[DFT (PBE)] Ta5TiC6 (space group Cmmm) (remark: doubtful): density of states within about 0.4 eV of the Fermi energy = 0.311 states/eV per atom
[PET-OMat-S (machine-learned potential)] InGaAs2 (space group P3m1), -2% biaxial strain in the (10-10) plane: E_strain = 7.004 meV atom⁻¹, mean in-plane normal stress in the tension-positive convention = -2.192 GPa
[Tersoff (force field)] 2H-SiC (space group P63mc): B0 = 224 GPa [experiment: SiC (β (3C), F-43m): bulk modulus 211 GPa (298 K, from elastic constants)]
[DFT (PBE)] B2 MnAu, +3% biaxial strain in the (111) plane: density of states within about 0.4 eV of the Fermi energy = 0.588 states/eV per atom, maximum local spin moment = 3.865 μB, E_strain = 20.79 meV atom⁻¹, mean in-plane normal stress in the tension-positive convention = 6.324 GPa [experiment: unstrained MnAu (phase not stated): ordered moment 4.6 μB (for Mn, neutron diffraction)]
[PBE+U] LiCoOSe (space group R3m), at 1.5 GPa: calculated lowest direct band-gap energy E_dir = 1.845 eV
[DFT (PBEsol)] CaIn2Si2 (space group P4mm), +0.5% uniaxial strain along [001]: mean atomic volume = 27.1 Å^3/atom
[GW (G0W0@PBE)] In2AlP3 (space group P3m1): calculated band gap = 1.78 eV
[MACE-MPA-0+D3(BJ) (machine-learned potential)] WMo3S4Se4 (space group P3m1), +1% biaxial strain in the (0001) plane: E_strain = 3.338 meV atom⁻¹, mean in-plane normal stress in the tension-positive convention = 2.723 GPa